Computed values

compound; symmetry; case; theory; result
cubic antiperovskite Na3OCl; -; ε_biax = -1% in the (111) plane; TASK; harmonic mean of the directional hole effective masses 3.094 m_e
NaCrO2; C2/m, no. 12; pressure: 12 GPa; PBE+U; magnetic moment 0.00 μB/atom
ThRh2; Fd-3m, no. 227; -; SevenNet-0 (machine-learned potential); "polycrystalline longitudinal sound velocity 3.711 km/s; speed of sound (shear waves, polycrystal) 1.065 km/s; Debye temperature derived from elastic moduli 136.1 K"
ReSTe; P6_3mc, no. 186; -; vdW-DF; min. optical phonon freq. at Γ (imag. as negative) 13.65 cm⁻¹